First-principles data

CaPdO3 (P6_322) was studied in PBEsol, where its orientationally averaged refractive index in the long-wavelength limit equals 2.345. Sc3InAl2N6 (P-3m1) was studied in PBEsol, where its orientationally averaged refractive index in the long-wavelength limit equals 2.887. Ba3Se2Te (P-3m1) was studied in PBEsol, where its orientationally averaged refractive index in the long-wavelength limit equals 2.413. Within r²SCAN, AuAsO2 (P2_1/m) ((001) biaxial strain, ε = -0.8%) is found to have an orientationally averaged refractive index in the long-wavelength limit of 2.506. Within PBEsol, cadmium diarsenide (P4_32_12) (remark: doubtful) is found to have an orientationally averaged refractive index in the long-wavelength limit of 3.598. Within PBEsol, Ca4GeTe5 (I4) is found to have an orientationally averaged refractive index in the long-wavelength limit of 3.000. β-platinum diiodide (P2_1/c) was studied in PBEsol (remark: doubtful), where its orientationally averaged refractive index in the long-wavelength limit equals 3.434. Within PBEsol, AgAuAl2O4 (P-6m2) is found to have an orientationally averaged refractive index in the long-wavelength limit of 2.712. Within PBEsol, BaCdOS (P6_3mc) is found to have an orientationally averaged refractive index in the long-wavelength limit of 2.275. Within PBEsol, t-hafnium dioxide (+1% uniaxial strain parallel to [110]) is found to have an orientationally averaged refractive index in the long-wavelength limit of 2.277. In the lab, unstrained HfO2 (phase not stated) shows a refractive index of 1.95 (infrared). Within PBEsol, K4SeTe (R-3m) is found to have an orientationally averaged refractive index in the long-wavelength limit of 1.863. TlIn4I5 (Immm) was studied in PBEsol (remark: doubtful), where its orientationally averaged refractive index in the long-wavelength limit equals 2.910. Within PBEsol, AgMg2GaS4 (I-42m) is found to have an orientationally averaged refractive index in the long-wavelength limit of 2.325 and a birefringence (n_e − n_o) of -0.076. Ba2ScO3F (P4/nmm) was studied in PBEsol, where its orientationally averaged refractive index in the long-wavelength limit equals 1.986 and its birefringence (n_e − n_o) equals -0.057. AuAlS2 (R-3m) was studied in PBEsol, where its orientationally averaged refractive index in the long-wavelength limit equals 2.852. Within r2SCAN+D3(BJ), zinc molybdate (P2_1/c) ((001) biaxial strain, ε = -0.5%) is found to have an orientationally averaged refractive index in the long-wavelength limit of 1.521.